First-principles data

With r2SCAN on r2SCAN+rVV10 geometries, we obtain for a surface Zr atom (bonded to 6 O, and to Br of the adsorbate; 1.6 Å below the adsorbate-free surface's top heavy atom) beside intact adsorbed HBr on hydroxylated (-111) face of monoclinic-phase ZrO$_{2}$ bearing 4.5 bridging OH groups per square nanometer (surface coverage 0.75 nm⁻²) (remark: at best metastable, as a reacted form is lower) an atoms-in-molecules (AIM) charge on Zr in the ground state of 2.62 e and a Bader charge on core-ionised Zr, counting the hole's positive charge of 2.67 e.